First-principles data

We ran ωB97M-V/SMD//B3LYP-D4 on transition state 2 of the aqueous H3O⁺ acid hydrolysis cleaving In-As in In(OH)2(H2O)-AsH2, a cluster representing InAs (4 further explicit waters, etchant at 1 mol/L, hydrolysis; at this point: In-As breaks) and found that its In-As Wiberg bond order (bond to the leaving group) is 0.23, its intrinsic atomic orbital charge on the central In is 1.52 e and its intrinsic atomic orbital charge on the leaving As is 0.19 e.

When the transition state for N diffusion into Si/Ti-terminated TiSi(210) (axes b < c < a, the most weakly bound atom of an adsorbed layer of 10.3 N atoms/nm² (10 per cell), with the others left on the surface, between its most stable site on the surface and that up to 2.15 Å deep) is calculated with rev-vdW-DF2 (remark: the layer reconstructs the surface, and other reconstructions may be lower), the height of N above the clean surface's top atoms is -1.96 Å, the distance from N to the nearest Si is 1.76 Å, the distance from N to the nearest Ti is 1.93 Å, the distance from N to the nearest other N of the layer is 2.76 Å and the Bader charge of N is -1.71 e.

When the splitting of surface-bound NO into adsorbed nitrogen and oxygen atoms on Al/Ru-terminated RuAl(110) is calculated with optB88-vdW//rev-vdW-DF2 (remark: not checked against measurements), the reaction energy (each species adsorbed separately) is -2.27 eV.

We ran CCSD(T)//ωB97X-D3(BJ) on electron-impact dissociative ionization of gaseous Mg(OH)(Me-amd) to Mg(OH)⁺ and neutral Me-amd, with 2 electrons leaving (Me-amd: N,N'-dimethylacetamidinato) (remark: not checked against measurements) and found that its thermochemical threshold energy at 0 K is 11.81 eV.

We ran HSE06 ΔSCF on r²SCAN+rVV10 geometries on an In atom (in C6H18ClInSbSi2; bonded to Cl and Sb, and to 2 O of the surface) of the adsorbed product of the step O-InCl2* + Sb(SiMe3)3 → O-InCl(Sb(SiMe3)2)* + SiMe3Cl (earlier: InCl3 monomer binds at O-H and loses Cl as HCl) on (101)-oriented α-cristobalite SiO2 with a single-silanol surface concentration of 4.9 × 10¹⁴ cm⁻² (0.61 nm⁻² coverage) (remark: not checked against measurements; the product may have lower forms; less sure, as electrons probably drifted into a level that the hole pulls down) and found that its core-level In 3d5/2 binding-energy shift (relative to In bonded to 3 Cl in gaseous InCl3) is -2.53 eV.

When the gas-phase protolysis In(CH3)3 + CH3SH → In(CH3S)(CH3)2 + CH4 is calculated with ωB97M-V//ωB97X-D3(BJ), the Eckart tunneling factor at the highest transition state (100 °C) is 3.2, the Eckart tunneling factor at the highest transition state (200 °C) is 2, the Eckart tunneling factor at the highest transition state (300 °C) is 1.6 and the Eckart tunneling factor at the highest transition state (400 °C) is 1.4.

We ran HSE06 on a-Ga-Zn-O (Ga:Zn = 5:1) containing an H_i defect (model 3 (174 atoms/cell), Fermi level at EC, reservoir ½H2) (remark: a learned potential made the glass; not checked against measurements) and found that its formation energy at the most stable site (charge -1, as a hydroxyl beside two trapped electrons) is 0.17 eV.

We ran r²SCAN+rVV10 on an isolated AlN(0001) slab of 7 cation planes built from the P6_3mc wurtzite phase (2×2 cell, 3 OH⁻ on the positive face and 3 H⁺ on the negative face, 1 La substituting Al per 33 Å² cell, dopants in the outermost cation layer of the negative face) (remark: not checked against measurements; includes a lasting rearrangement of the host; sensitive to the arrangement of H; the k-mesh can miss a band edge) and found that its ionisation energy (polarization's positive face) is 5.37 eV, its ionisation energy (polarization's negative face) is 1.51 eV, its electron affinity (polarization's positive face) is 4.88 eV, its electron affinity (polarization's negative face) is 1.02 eV and its computed band gap (counting any surface states) is 0.49 eV.

We ran HSE06 on Cl incorporated on the S sublattice in tungstenite (tungsten disulfide) (space group P6_3/mmc) (total spin moment of 0 μB in the +1 charge state and 1 μB in the 0 charge state) (remark: such values missed their lab check) and found that its relaxation energy (charge +1, from the geometry of charge 0) is 0.42 eV, its Huang Rhys factor (charge +1, from the geometry of charge 0) is 14, its effective phonon energy (charge +1, along the +1/0 configuration coordinate) is 29 meV, its effective phonon energy (charge 0, along the +1/0 configuration coordinate) is 17 meV and its emission width at 0 K (hole capture at charge 0) is 0.22 eV.

We ran transition-state theory on RPBE on a Si adatom on Fe(100) (remark: the same calculation in r2SCAN+rVV10 missed its lab check on barriers; the prefactor is assumed, and may be tenfold off) and found that its rate per path of exchange with a surface atom (25 °C) is 9.8 s⁻¹, its rate per path of exchange with a surface atom (100 °C) is 2300 s⁻¹, its rate per path of exchange with a surface atom (250 °C) is 1.1e+06 s⁻¹ and its rate per path of exchange with a surface atom (400 °C) is 3.6e+07 s⁻¹.

When SiCl2OC(CH3)(CHC(CH3)(O)) adsorbed on Sc/Si-terminated ScSi(010) (axes c < a < b) is calculated with RPBE//rev-vdW-DF2 (remark: the same calculation in rev-vdW-DF2 missed its lab check), the formation energy (against CH4(g), H2O(g), SiH4(g), HCl(g) and H2(g)) is 2.48 eV.

We ran r²SCAN+rVV10 on the reaction Si-C + H2S → Si-SH + H-C of one molecule with one Si-C bond in silicon oxycarbide (amorphous, 9 at% C, 0 at% H, model formula Si42C10O64) (single typical site, bond length 1.89 Å, target Si coordination: 2 O and 2 C, leaving C coordination: 4 Si, angles to the bond at C: 82°, 112°, 120°) (remark: the glass is a bond-switching model) and found that its zero-point correction to the energy of the molecule beside the bond before it reacts (relative to the free gas and the empty glass) is 0.04 eV, its zero-point correction to the transition-state energy (relative to the free gas and the empty glass) is 0.00 eV and its zero-point correction to the reaction energy (from the free gas and the empty glass) is 0.17 eV.

When S impurity at the (10-13) symmetric tilt boundary with [1-210] tilt axis in hexagonal close-packed Ru (one impurity atom per 0.67 nm²) is calculated with r2SCAN (remark: not checked against measurements; the host has moments that may be an artifact), the free-surface segregation energy from a substitutional site in bulk Ru (negative if bound) (solute left where the cleavage finds it) is -3.88 eV.

We ran r2SCAN on interstitial O near the interface of Hf0.5Zr0.5O2/SiO2 on Si(001) (1.5 Å into the amorphous SiO2 from interface 2, the first interface of SiO2 with Hf0.5Zr0.5O2, bonded to 1 O + 1 Si at charge 0, bonded to 2 Si at charge -2) (remark: one site in one model; one charge is only metastable; the defect moves or rebonds away from this site; its depth differs with its charge; the same calculation in HSE06 missed its lab check) and found that its transition level above valence band of Si (0/-1) is -0.58 eV.

We ran transition-state theory with Eckart tunneling on ωB97M-V//ωB97X-D3(BJ) on the gas-phase ligand-exchange reaction Ga(CH3)3 + GeH4 → GaH(CH3)2 + GeH3CH3 (remark: not checked against measurements) and found that its log10 of the reaction probability per collision (100 °C, high-pressure limit) is -23.9, its log10 of the reaction probability per collision (200 °C, high-pressure limit) is -19.8, its log10 of the reaction probability per collision (300 °C, high-pressure limit) is -17.1 and its log10 of the reaction probability per collision (400 °C, high-pressure limit) is -15.1.

We ran r2SCAN on a Fe interstitial defect in cubic zinc sulphide (remark: a lower state may be missing) and found that its local moment on the Fe atom (charge +1, in its PAW sphere) is 2.70 μB and its local moment on the Fe atom (charge 0, in its PAW sphere) is 2.10 μB.

When wurtzite AlN with Zn on 12.5% of the cation sites and Ge on 12.5% of the cation sites (stress-free, one quasi-random Al36Zn6Ge6N48 cell, lowest unconstrained path found for polarization reversal in 48 formula units) is calculated with HSE06 on r²SCAN+rVV10 geometries (remark: not checked against measurements), the switching barrier is 84.0 meV per formula unit.

We ran HSE06 on a dangling bond on nitrogen bridging two silicon atoms, with fluorine introduced, near the interface of a Si2N2O film on (001)-oriented Si (within non-crystalline Si2N2O, 3.2 Å from interface no. 2) (remark: one site in one model; the site was built around H, so may be tight; a lower structure may be missing; not checked against measurements) and found that its binding energy (positive if bound) relative to a free F atom (charge 0 before and after) is 2.95 eV, its binding energy (positive if bound) relative to a free F atom (Fermi level at the VBM of Si) is 2.85 eV, its binding energy (positive if bound) relative to a free F atom (Fermi level at mid-gap of Si) is 2.28 eV and its binding energy (positive if bound) relative to a free F atom (Fermi level at the CBM of Si) is 1.72 eV.

When a Mo interstitial defect in zircon-type ZrSiO4 is calculated with r²SCAN with HSE06 band edges (remark: a lower state may be missing; an unsure finite-size correction), the zero phonon line (electron capture at charge +3) is 3.58 eV, the relaxation energy (electron capture at charge +3) is 0.94 eV, the mean phonon energy (electron capture at charge +3) is 76 meV, the lower bound on the Huang Rhys factor (electron capture at charge +3) is 12.4, the classical barrier to nonradiative capture (electron capture at charge +3) is 1.85 eV and the emission width at 300 K (electron capture at charge +3) is 0.66 eV.

We ran RPBE on r²SCAN geometries on an Ga atom dissolved interstitially in amorphous Ti38B25N37 (starting positions at the largest voids, after relaxation, mean over sites) (remark: the same calculation in r2SCAN missed its lab check; a learned potential made the glass; some hops end in hardly any well; single hops understate the barrier to diffusion) and found that its barrier of the easiest single hop is 1.00 eV and its solution energy at the easiest hop's saddle (against bulk Ga) is 2.26 eV.

We ran r²SCAN on PBEsol geometries on amorphous W30Si45N25 (melt-quenched) (remark: not fully relaxed; a learned potential made the glass) and found that its density of states at the Fermi level is 0.29 states/(eV atom).

When a pair made of Lu incorporated on the Hf sublattice and S incorporated on the O sublattice in m-hafnia (ground-state structure at each charge state q) is calculated with HSE06 (remark: not checked against measurements), the change in formation energy at a hydrostatic volume change of -1.5% (charge +3, Fermi level at the valence band top) is 200 meV, the change in formation energy at a hydrostatic volume change of +1.5% (charge +3, Fermi level at the valence band top) is -256 meV, the change in formation energy at -2% biaxial strain in the (001) plane (charge +3, Fermi level at the valence band top) is 389 meV, the change in formation energy at +2% biaxial strain in the (001) plane (charge +3, Fermi level at the valence band top) is -589 meV, the change in formation energy at -1% strain under uniaxial stress along [100] (charge +3, Fermi level at the valence band top) is 30 meV and the change in formation energy at +1% strain under uniaxial stress along [100] (charge +3, Fermi level at the valence band top) is -51 meV.

When substitutional V on the Zr site in amorphous Cu50Zr50 (mean value over the sites sampled) is calculated with PBEsol on r²SCAN geometries (remark: not checked against measurements; a learned potential made the glass; only 1 site gave a value), the substitution energy (against bulk V and bulk Zr) is 0.97 eV.

When Cl on C's site next to interstitial H in 4H-SiC (space group P63mc) (on the quasi-cubic site of C, net spin 1 μB at charge +1 and 0 μB at charge 0, in a metastable form at charge 0) is calculated with HSE06 (remark: depends on the cell's size; such values missed their lab check), the relaxation energy (charge +1, from the geometry of charge 0) is 0.48 eV, the Huang Rhys factor (charge +1, from the geometry of charge 0) is 8.5, the effective phonon energy (charge +1, along the +1/0 configuration coordinate) is 50 meV, the relaxation energy (charge 0, from the geometry of charge +1) is 0.32 eV, the Huang Rhys factor (charge 0, from the geometry of charge +1) is 5.3 and the effective phonon energy (charge 0, along the +1/0 configuration coordinate) is 50 meV.

We ran RPBE on a single Ti adatom at an A step (with a square microfacet) of Co(0001) (remark: the same calculation in r2SCAN+rVV10 missed its lab check on metal adatoms) and found that its adsorption energy at the step's foot, from the free atom (negative if bound) is -5.365 eV.

We ran LAK on r²SCAN geometries on a Zn atom (bonded to 4 O at 1.90 to 2.20 Å) in a-In-Zn-O (cation ratio In:Zn = 1:5) (no defects, quench #5) (remark: such values missed their lab check; a learned potential made the glass; the sign means little, as η is near 1) and found that its quadrupole coupling C_Q of ⁶⁷Zn is -25.1 MHz.

When Ni(dmap)2 adsorbed on Ni/Si-terminated NiSi(111) precovered with 2.6 H per nm² (1.54 nm² cell, dmap: 1-dimethylamino-2-propoxide) is calculated with optB88-vdW//rev-vdW-DF2 (remark: the same calculation in rev-vdW-DF2 missed its lab check on clean surfaces), the adsorption energy (negative if bound) is -4.14 eV.

We ran optB88-vdW//rev-vdW-DF2 on the reaction Ti(CH3)2(NH3)Cp2* → Ti(CH3)2Cp2* + NH3* on N/Ti-terminated TiN(100) (remark: the same calculation in rev-vdW-DF2 missed its lab check) and found that its activation barrier from the adsorbed reactant is 0.68 eV.

When Y on Ca's site in CaF2 (space group Fm-3m) (net spin 0 μB at charge +1 and 1 μB at charge 0) is calculated with HSE06 (remark: one charge is never the lowest (negative U)), the transition level above valence band (+1/0) is 8.88 eV and the transition level below conduction band (+1/0) is 0.56 eV.

When a hydroxyl's O at interstitial H (charge +1) in amorphous In-Ga-Zn oxide (In:Ga:Zn = 1:3:6) is calculated with HSE06 on r²SCAN geometries (remark: such values missed their lab check; a learned potential made the glass; some sites aren't minima in HSE06; some sites include a lasting rearrangement of the glass), the size of the quadrupole coupling C_Q of ¹⁷O (mean over 31 sites) is 5.43 MHz, the size of the quadrupole coupling C_Q of ¹⁷O (lowest of 31 sites) is 2.67 MHz, the size of the quadrupole coupling C_Q of ¹⁷O (highest of 31 sites) is 7.55 MHz, the scatter (1σ) of the size of the quadrupole coupling C_Q of ¹⁷O (over 31 sites) is 1.27 MHz, the size of the quadrupole coupling C_Q of ¹⁷O (mean over the 7 sites where it's bonded to 1 Ga and 1 Zn) is 6.16 MHz and the size of the quadrupole coupling C_Q of ¹⁷O (mean over the 3 sites where it's bonded to 1 Ga and 2 Zn) is 5.43 MHz.

We ran RPBE + harmonic transition-state theory on rescaled rev-vdW-DF2 geometries and vibrations on fluorine in-diffusion at Mo(111) (weakest-bound F_ads of 3 per cell (5.8 atoms nm⁻²), starting in the first 2.15 Å below the surface and ending 2.15–4.3 Å below it, both at minimum-energy sites, coadsorbates staying on the surface) (remark: not checked against measurements) and found that its log10 of the rate constant in s⁻¹ (200 °C) is 9.5, its log10 of the rate constant in s⁻¹ (300 °C) is 10.1 and its log10 of the rate constant in s⁻¹ (400 °C) is 10.4.

We ran rev-vdW-DF2//r²SCAN+rVV10 on the reaction Si2H6 → SiH3* + SiH3* (dissociative adsorption) on pristine Al(111) surface (A = 1.10 nm² per surface cell) (remark: r2SCAN+rVV10 missed its lab check on barriers; a lower path may exist; other bonds change too) and found that its reverse barrier is 1.14 eV.